First-principles data

Ru2N (space group #58) by DFT-r2SCAN → heat of formation 0.41 eV per atom
Y2CoPtC (space group #123) by PET-OMat-S (machine-learned potential) → heat of formation -0.71 eV per atom
LaYAuPd (space group F-43m) by DFT-r2SCAN → heat of formation -0.82 eV per atom
Na4AgF4Br (space group #8) by DFT-HSE06 → heat of formation -2.19 eV per atom
Ga3AlNP3 (space group #25) by DFT (LDA) → heat of formation -0.40 eV per atom
La2AlSi (space group #26) by DFT-HSE06 → heat of formation -0.69 eV per atom
ZrTi2Ga4 (space group #139) by AM05 → heat of formation -0.59 eV per atom
Ga6As5Sb (space group #115) by DFT-PBEsol → heat of formation -0.27 eV per atom
Zn2Sn (space group #225) by DFT-r2SCAN → heat of formation 0.16 eV per atom
Sr4O3 (space group #215) by TM → heat of formation -2.20 eV per atom
H2AlCoO4 (space group #8) by vdW-DF-cx → heat of formation -1.81 eV per atom
YGaF6 (space group #225) by DFT-PBEsol → heat of formation -3.38 eV per atom